MACE-MPA-0+D3(BJ) (machine-learned potential) gives ordered AlSb0.75As0.25 (No. 215) an enthalpy of formation of -0.15 eV per atom.
DFT-PBE gives NbMoSe4 (P-6m2) (remark: doubtful: it includes the strain energy of another functional's geometry) an enthalpy of formation of -0.72 eV per atom.
DFT (LDA) gives NbVSe4 (No. 187) an enthalpy of formation of -0.78 eV per atom.
MACE-MPA-0 (machine-learned potential) gives ordered WS0.5Se1.5 (No. 156) (remark: doubtful: it includes the strain energy of another functional's geometry) an enthalpy of formation of -0.58 eV per atom.
DFT (LDA) predicts that RbO (No. 189) has an enthalpy of formation of -1.28 eV per atom. In experiments on Rb2O2 (Immm), the formation enthalpy is -472 kJ/mol (298 K).
AM05 predicts that Zr10AlCd6Sn (No. 162) (remark: doubtful: it includes the strain energy of another functional's geometry) has an enthalpy of formation of -0.13 eV per atom.
DFT-PBE gives In6P5As (No. 21) an enthalpy of formation of -0.24 eV per atom.
PET-OMat-S (machine-learned potential) gives PdMnS2 (No. 25) (remark: not the ground state) an enthalpy of formation of -0.39 eV per atom.
DFT-PBEsol predicts that GeSnC (No. 156) has an enthalpy of formation of 0.62 eV per atom.
DFT-PBEsol gives GaBP2 (No. 46) an enthalpy of formation of -0.18 eV per atom.
DFT-PBE predicts that SmY2Fe2Co7 (No. 166) has an enthalpy of formation of -0.15 eV per atom.
PET-OMat-S+D3(BJ) (machine-learned potential) predicts that CuIn5Te8 (No. 5) has an enthalpy of formation of -0.25 eV per atom.
SCAN gives Al3B3N5P (No. 156) (remark: doubtful: it includes the strain energy of another functional's geometry) an enthalpy of formation of -0.50 eV per atom.
DFT-PBEsol gives TiWO5 (Pmn21) an enthalpy of formation of -2.52 eV per atom.
DFT-PBEsol gives ordered In0.5Al0.5P (No. 26) an enthalpy of formation of -0.39 eV per atom.
PW91 gives cubic perovskite SrFeO3 (Pm-3m) (spins ferromagnetic) (remark: doubtful: it includes the strain energy of another functional's geometry) an enthalpy of formation of -2.02 eV per atom.
PET-OMat-S (machine-learned potential) predicts that In6AlP3Sb4 (No. 160) has an enthalpy of formation of -0.12 eV per atom.
DFT-r2SCAN predicts that Ta3SbO10 (No. 99) (remark: doubtful: it includes the strain energy of another functional's geometry) has an enthalpy of formation of -2.51 eV per atom.
DFT-PBEsol predicts that InGa3As3Sb (No. 38) has an enthalpy of formation of -0.22 eV per atom.
MACE-MPA-0 (machine-learned potential) gives pyrite-type SiP2 (Pa-3) an enthalpy of formation of -0.13 eV per atom.
DFT-r2SCAN gives HfZr3C2Ge2 (No. 35) an enthalpy of formation of -0.23 eV per atom.
PBE+D3(BJ) gives PbGeBr6 (No. 149) an enthalpy of formation of -0.81 eV per atom.
DFT-PBEsol predicts that TiTaMoCo9 (No. 99) has an enthalpy of formation of -0.22 eV per atom.
DFT-PBE predicts that NiPtCuAl (No. 216) has an enthalpy of formation of -0.45 eV per atom.